Simulation summary

Within r²SCAN on r²SCAN+rVV10 geometries, a Cl atom (in Cl4Si2; bonded to Si; one of 4 alike) of the adsorbed product of the step N-Si(SiCl3)Cl2* + H → N-Si(SiCl3)Cl* + HCl (earlier: Si2Cl6 binds at N-H and loses Cl as HCl; SiCl3 = trichlorosilyl) on β-Si3N4(0001) with 6.0 NH2 and 6.0 NH per nm² (coverage 0.67 per nm²) (remark: the product may have lower forms) is found to have a Bader charge of Cl (ground state) of -0.74 e, a Bader charge of Cl (with the core hole, counting its charge) of 0.01 e, an adsorbate's gain of Bader electrons with the core hole (which overstates the charge transfer) of 0.18 and a range of the initial-state Cl 2p3/2 shifts over the like atoms (highest less lowest) of 0.33 eV. A Cl atom (bonded to 2 Ga of the surface) of reacted Si2Cl6 (split into Cl4Si2 (on Ga and N) and 2 × Cl (on Ga)) on bare GaN (10-10) substrate (adsorbate coverage of 1.01 per nm²) was studied in r²SCAN on r²SCAN+rVV10 geometries (remark: other products may be lower), where its Bader charge of Cl (ground state) equals -0.60 e, its Bader charge of Cl (with the core hole, counting its charge) equals 0.02 e and its adsorbate's gain of Bader electrons with the core hole (which overstates the charge transfer) equals 0.28. Within r²SCAN on r²SCAN+rVV10 geometries, a Cl atom (bonded to Al, and to Hf of the surface; one of 2 alike) of intact adsorbed AlCl3 on fluorinated (001) surface of monoclinic HfO2 with a bridging F coverage of 7.6 nm⁻² (adsorbate coverage of 0.95 per nm²) (remark: one of several forms of this termination; the surface is metastable, as it has a lower form) is found to have a Bader charge of Cl (ground state) of -0.77 e, a Bader charge of Cl (with the core hole, counting its charge) of 0.02 e, an adsorbate's gain of Bader electrons with the core hole (which overstates the charge transfer) of 0.13 and a range of the initial-state Cl 2p3/2 shifts over the like atoms (highest less lowest) of 0.26 eV. Within r²SCAN on r²SCAN+rVV10 geometries, a Cl atom (bonded to Zn of the surface; accepting 2 H bonds from O) of reacted SiMe3Cl (split into C3H10OSi (with OH from the slab, with no bond to the surface) and Cl (on Zn)) on hydroxylated ZnO(10-10) surface of wurtzite with 3.0 terminal OH, 3.0 bridging OH and 3.0 H2O molecules per nm² (adsorbate coverage of 0.75 per nm²) (remark: other products may be lower) is found to have a Bader charge of Cl (ground state) of -0.68 e, a Bader charge of Cl (with the core hole, counting its charge) of 0.04 e and an adsorbate's gain of Bader electrons with the core hole (which overstates the charge transfer) of 0.23. Within r²SCAN on r²SCAN+rVV10 geometries, a Cl atom (bonded to Sn; Cl-Sn 2.33 Å; one of 3 alike) of intact adsorbed SnCl4 on Si(100)-(2×1) slab with one OH at the same end of every dimer in a row and one H at the opposite end (adsorbate coverage of 0.85 per nm²) (remark: the surface is metastable, as it has a lower form; at best metastable, as a reacted form is lower) is found to have a Bader charge of Cl (ground state) of -0.53 e and a range of the initial-state Cl 2p3/2 shifts over the like atoms (highest less lowest) of 0.17 eV.